r2SCAN run on SrPdGaGe2 in I-4m2, tetragonal finished: field gradient Vzz (Sr) = 0.35 ×10²¹ V/m², field gradient's asymmetry (Sr) = 0.00, quadrupole coupling size (Sr) = 2.55 MHz, highest NQR line (Sr) = 0.425 MHz, field gradient Vzz (Pd) = -3.36 ×10²¹ V/m², field gradient's asymmetry (Pd) = 0.00
r2SCAN run on KLi2SrH5 in P4/mmm, tetragonal finished: theoretical band gap = 1.16 eV
r2SCAN+rVV10 run on PdSnSe4 in P2/m, monoclinic finished: band centre from the Fermi level (filled shells, Se 4p) = -3.12 eV
r2SCAN run on TiNb4Mo3 in Pmmm, orthorhombic finished: mean Bader charge (Ti) = 0.91 e, mean Bader charge (Nb) = 0.30 e, mean Bader charge (Mo) = -0.71 e
r2SCAN run on Ba3Ag2Zn3 in Cmcm, orthorhombic finished: volume = 30.8 Å³ per atom
r2SCAN+rVV10 run on K5Eu3Cl12 in P-62m, hexagonal finished: largest spin moment within a sphere = 6.58 μB
r2SCAN run on NdIr3B2 in P6/mmm, hexagonal finished: wavelength (dip in reflectance) = 430 nm, reflectance (dip in reflectance) = 43 %
r2SCAN run on SrAg2Zn2 in I4/mmm, tetragonal finished: interband ε2 (3 eV) = 2.9, interband ε2 (5 eV) = 3.9
r2SCAN+rVV10 shifted to the HSE06 gap run on C9H11Cd2NO13 in P-1 finished: refractive index at long wavelengths = 1.73, electronic permittivity = 3.00, refractive index at 589 nm = 1.77, birefringence at long wavelengths = 0.191, birefringence at 589 nm = 0.219, Abbe number = 29
r2SCAN shifted to the HSE06 gap run on KNbO3 in Amm2 finished: refractive index at 589 nm (along a) = 2.27, refractive index at 589 nm (along b) = 2.24, refractive index at 589 nm (along c) = 2.15; vs measured: refractive index = 2.33 (perovskite, single crystal, at 514 nm, in the basal plane, 298 K), refractive index = 2.17 (single crystal, at 633 nm, along c)
r2SCAN run on Na3Tm3ZrS8 in R-3m, rhombohedral finished: electron mass (in the ab plane) = 0.71 m_e, electron mass (along c) = 1.7 m_e
r2SCAN+U+rVV10 run on TlAg2MoCl8 in P-1, triclinic finished: mean spins with what they induce (Mo) = 3 μB
r2SCAN run on TiTaW2 in F-43m finished: volume = 16.4 Å³ per atom
r2SCAN run on Ag3Zn2Al6 in R-3m, rhombohedral finished: formation energy = 0.01 eV per atom
r2SCAN run on Ca3RhIn3Ge2 in P-62m finished: formation energy = -0.66 eV per atom
r2SCAN run on CuZnGaF6 in P-31c, trigonal finished: density = 4.83 g/cm³
HSE06 run on VP4O12 in C2/c, monoclinic finished: sizes of the largest moments within atomic spheres (V) = 0.81 μB
r2SCAN run on Y2Co3P4 in P-4m2, tetragonal finished: mean Bader charge (Y) = 1.75 e, mean Bader charge (Co) = -0.07 e, mean Bader charge (P) = -0.82 e
r2SCAN run on Zr4Co3Ir in Pmmm finished: nearest neighbours (Zr–Co) = 2.76 Å, nearest neighbours (Zr–Ir) = 2.80 Å
r2SCAN run on BaLaIn6 in Pmm2, orthorhombic (remark: metallic, and in good metals electrons carry most of the heat) finished: bulk over shear modulus = 2.46, longitudinal sound speed = 3.11 km/s, transverse sound speed = 1.59 km/s, mean sound speed = 1.79 km/s, Debye temperature = 172 K, minimum lattice thermal conductivity = 0.37 W/(m K)
r2SCAN run on Bi2ZnF11 in Ibam, orthorhombic finished: colour CIELAB (L*) = 32, colour CIELAB (a*) = -6, colour CIELAB (b*) = -8, colour CIELAB (C*) = 10
r2SCAN run on Sc4AuCSb in Cmcm, orthorhombic finished: interband ε2 (0.5 eV) = 37, interband ε2 (0.75 eV) = 32, interband ε2 (1 eV) = 20, interband ε2 (1.25 eV) = 17, interband ε2 (1.5 eV) = 15, interband ε2 (2 eV) = 12
r2SCAN run on VMnCoSi in F-43m, cubic finished: log moment slope with log volume = 4.54, hydrostatic bulk modulus = 227 GPa
r2SCAN run on CaZn11Ge in C2/m, monoclinic finished: plasma frequency = 5.58 eV, rms Fermi velocity = 8.81 ×10⁵ m/s, resistivity times mean free path = 15.1 ×10⁻¹⁶ Ω m², lowest plasma frequency = 4.94 eV, highest plasma frequency = 6.60 eV, resistivity times mean free path along best axis = 11.3 ×10⁻¹⁶ Ω m²